Computed values

the gas-phase protolysis TiBr4 + CH3C(O)OH → Ti(CH3C(O)O)Br3 + HBr / r2SCAN-D4//ωB97X-D3(BJ) (remark: the same calculation in ωB97M-V missed its lab check on transition metals' reaction enthalpies) / H(products) − H(reactants) at 298 K 5.3 kJ mol⁻¹
gas-phase abstraction Ni(dmap)_2 + OH → Ni(CH3N(CH2)CH2CH(CH3)O)(dmap) + H2O, dmap = 1-dimethylamino-2-propoxide, dmap: 1-dimethylamino-2-propoxide / PBE0-D3(BJ)//ωB97X-D3(BJ) (ωB97X-V for some structures) (remark: the same calculation in ωB97M-V missed its lab check on transition metals' reaction enthalpies; spin-contaminated) / H(products) − H(reactants) at 298 K -130.6 kJ mol⁻¹
ligand swap between SiH[N(CH3)2]3 and SiH2Cl2 in the gas phase, forming SiCl[N(CH3)2]3 + SiH3Cl / PBE0-D3(BJ)//ωB97X-D3(BJ) (remark: not checked against measurements) / H(products) − H(reactants) at 298 K -25.0 kJ mol⁻¹
gas-phase reaction MoCl5 + Si(OH)(NH2)3 → Mo(OSi(NH2)3)Cl4 + HCl, second reactant: a molecular model of a silanol on nitride; surface modeled: silicon nitride / r2SCAN-D4//ωB97X-D3(BJ) (remark: not checked against measurements; the new group bends back onto the metal, which a surface may not allow) / H(products) − H(reactants) at 298 K -90.1 kJ mol⁻¹